DFT results

With r²SCAN+rVV10 on rev-vdW-DF2 geometries, we obtain for an ordered monolayer of the alkyne C20H38 (R-C≡CH → RCC* + ½ H2, R = octadecyl) on (111) face of bare aluminum (remark: not checked against measurements; a thicker slab binds a little more weakly; a small difference, which magnifies errors) an incremental reaction energy per added molecule (3.63 → 4.15 nm⁻², negative if exothermic) of -2.0 eV and an incremental reaction energy per added molecule (4.15 → 4.84 nm⁻², negative if exothermic) of -1.5 eV.
Calculations on an ordered monolayer of the phosphonic acid C12H27O3P (R-PO(OH)2 → RPO3H* + ½ H2, R = dodecyl) on (111) face of bare rhodium with rev-vdW-DF2 (remark: not checked against measurements; a small difference, which magnifies errors) yield an incremental reaction energy per added molecule (4.02 → 4.60 nm⁻², negative if exothermic) of -2.5 eV.
Calculations on an ordered monolayer of the sulfonic acid C12H26O3S (R-SO3H → RSO3* + ½ H2, R = dodecyl) on (110) face of bare tantalum with r²SCAN+rVV10 on rev-vdW-DF2 geometries (remark: not checked against measurements; a small difference, which magnifies errors) yield an incremental reaction energy per added molecule (3.72 → 4.35 nm⁻², negative if exothermic) of -3.0 eV and an incremental reaction energy per added molecule (4.35 → 5.21 nm⁻², negative if exothermic) of -3.6 eV.
Calculations on an ordered monolayer of the amine C12H27N (R-NH2 → RNH2*, R = dodecyl) on (0001) face of bare titanium with BEEF-vdW on rev-vdW-DF2 geometries (remark: not checked against measurements; r2SCAN+rVV10's magnetism here may be an artefact; a small difference, which magnifies errors; at one density or more, without spin, though the layer may be magnetic) yield an incremental reaction energy per added molecule (3.85 → 4.49 nm⁻², negative if exothermic) of -1.9 eV and an incremental reaction energy per added molecule (4.49 → 5.39 nm⁻², negative if exothermic) of 0.5 eV.
With optB88-vdW on rev-vdW-DF2 geometries, we obtain for an ordered monolayer of the phosphonic acid C11H25O3P (R-PO(OH)2 → RPO3H* + H*, R = undecyl, H* on a surface anion) on unfunctionalized AlN(10-10) (remark: not checked against measurements; a small difference, which magnifies errors; at one density or more, protons moved, so the layer isn't quite the equation's product; at one density or more, the molecules pull a cation off the surface, and may etch it) an incremental reaction energy per added molecule (3.24 → 4.32 nm⁻², negative if exothermic) of -4.5 eV.
With rev-vdW-DF2, we obtain for an ordered monolayer of the silanetriol C11H24O3Si (O-H* + R-Si(OH)3 → O-Si(OH)2R* + H2O, R = undec-10-enyl) on fully OH-capped 4H-SiC(0001) surface, one OH per topmost Si (remark: not checked against measurements; on the hexagonally stacked one of this polytype's two terraces; the silanes aren't cross-linked; a small difference, which magnifies errors) an incremental reaction energy per added molecule (3.49 → 4.07 nm⁻², negative if exothermic) of -1.2 eV and an incremental reaction energy per added molecule (4.07 → 4.88 nm⁻², negative if exothermic) of 1.9 eV.
Calculations on an ordered monolayer of the aminosilane C14H16F17NSi (O-H* + R-SiMe2(NMe2) → O-SiMe2R* + HNMe2, R = 1H,1H,2H,2H-perfluorodecyl) on hydroxylated alpha-Al2O3(1-102), 4.1 terminal OH nm⁻² and 4.1 bridging OH nm⁻² with BEEF-vdW on rev-vdW-DF2 geometries (remark: not checked against measurements; a small difference, which magnifies errors) yield an incremental reaction energy per added molecule (2.05 → 2.74 nm⁻², negative if exothermic) of -0.5 eV.
With r²SCAN+rVV10 on rev-vdW-DF2 geometries, we obtain for an ordered monolayer of the alcohol C8H18O (R-OH → RO* + H*, R = octyl, H* on a surface anion) on unfunctionalized RuO2(110) (remark: not checked against measurements; r2SCAN+rVV10's magnetism here may be an artefact; a small difference, which magnifies errors; at one density or more, protons moved, so the layer isn't quite the equation's product; at one density or more, without spin, though the layer may be magnetic) an incremental reaction energy per added molecule (3.40 → 5.10 nm⁻², negative if exothermic) of -1.6 eV.
Calculations on an ordered monolayer of the thiol C12H10S (R-SH → RS* + ½ H2, R = biphenyl-4-yl) on bare Ir(111) with BEEF-vdW on rev-vdW-DF2 geometries (remark: not checked against measurements; a thicker slab probably binds a little more strongly; a small difference, which magnifies errors) yield an incremental reaction energy per added molecule (3.93 → 4.49 nm⁻², negative if exothermic) of 1.0 eV and an incremental reaction energy per added molecule (4.49 → 5.24 nm⁻², negative if exothermic) of 0.5 eV.
Calculations on an ordered monolayer of the carboxylic acid C7H6O2 (R-COOH → RCOO* + ½ H2, R = phenyl) on bare θ-TaN(0001), ending in Ta with r²SCAN+rVV10 on rev-vdW-DF2 geometries (remark: not checked against measurements; the uncoated surface has a lower, rebuilt form; a small difference, which magnifies errors; at one density or more, a carboxylate has bent over, and binds through its carbon too; at one density or more, a packing with broken molecules is lower, so the layer may not last; at one density or more, a ring has leant over, and binds through its carbons) yield an incremental reaction energy per added molecule (3.84 → 4.48 nm⁻², negative if exothermic) of -2.8 eV.
With optB88-vdW on rev-vdW-DF2 geometries, we obtain for an ordered monolayer of the thiol C8H18S (R-SH → RS* + H*, R = octyl, H* on a surface anion) on bare (001)-oriented monoclinic ZrO2 surface (remark: not checked against measurements; the surface may rebuild to a lower form; a small difference, which magnifies errors; at one density or more, includes a rearrangement of the surface) an incremental reaction energy per added molecule (2.48 → 3.73 nm⁻², negative if exothermic) of -2.4 eV.
Calculations on an ordered monolayer of the thiol C11H24S (R-SH → RS* + H*, R = undecyl, H* on a surface anion) on clean rutile SnO2 (110) surface with r²SCAN+rVV10 on rev-vdW-DF2 geometries (remark: not checked against measurements; sensitive to the slab's thickness; a small difference, which magnifies errors) yield an incremental reaction energy per added molecule (2.33 → 3.11 nm⁻², negative if exothermic) of -2.4 eV and an incremental reaction energy per added molecule (3.11 → 4.66 nm⁻², negative if exothermic) of -0.9 eV.
With optB88-vdW on rev-vdW-DF2 geometries, we obtain for an ordered monolayer of the phosphonic acid C8H19O3P (R-PO(OH)2 → RPO3* + H2, R = octyl) on (111) face of bare nickel (remark: not checked against measurements; a small difference, which magnifies errors) an incremental reaction energy per added molecule (3.21 → 3.85 nm⁻², negative if exothermic) of 0.5 eV and an incremental reaction energy per added molecule (3.85 → 4.81 nm⁻², negative if exothermic) of -3.1 eV.
With optB88-vdW on rev-vdW-DF2 geometries, we obtain for an ordered monolayer of the phosphonic acid C12H27O3P (R-PO(OH)2 → RPO3H* + H*, R = dodecyl, H* on a surface anion) on wurtzite ZnO, clean (10-10) surface (remark: not checked against measurements; a small difference, which magnifies errors) an incremental reaction energy per added molecule (2.39 → 2.98 nm⁻², negative if exothermic) of -4.5 eV.
With rev-vdW-DF2, we obtain for an ordered monolayer of the amine C12H27N (R-NH2 → RNH2*, R = dodecyl) on bare Ga2O3(010) in its β phase (remark: not checked against measurements; the uncoated surface has a lower, rebuilt form; a small difference, which magnifies errors; at one density or more, includes a rearrangement of the surface) an incremental reaction energy per added molecule (1.46 → 2.91 nm⁻², negative if exothermic) of -2.3 eV and an incremental reaction energy per added molecule (2.91 → 4.37 nm⁻², negative if exothermic) of -2.3 eV.
Calculations on an ordered monolayer of the amine C8H19N (R-NH2 → RNH2*, R = octyl) on unfunctionalized TiC(100) with optB88-vdW on rev-vdW-DF2 geometries (remark: not checked against measurements; a small difference, which magnifies errors) yield an incremental reaction energy per added molecule (3.57 → 4.29 nm⁻², negative if exothermic) of -1.5 eV and an incremental reaction energy per added molecule (4.29 → 5.36 nm⁻², negative if exothermic) of -1.5 eV.
Calculations on an ordered monolayer of the alkyne C8H6 (R-C≡CH → RCC* + ½ H2, R = phenyl) on bare Pt(111) with rev-vdW-DF2 (remark: not checked against measurements; a small difference, which magnifies errors) yield an incremental reaction energy per added molecule (3.75 → 4.28 nm⁻², negative if exothermic) of -1.0 eV.
With BEEF-vdW on rev-vdW-DF2 geometries, we obtain for an ordered monolayer of the carboxylic acid C19H38O2 (R-COOH → RCOO* + H*, R = octadecyl, H* on a surface anion) on clean rutile TiO2 (110) surface (remark: not checked against measurements; sensitive to the slab's thickness; a small difference, which magnifies errors) an incremental reaction energy per added molecule (2.61 → 3.49 nm⁻², negative if exothermic) of -2.0 eV.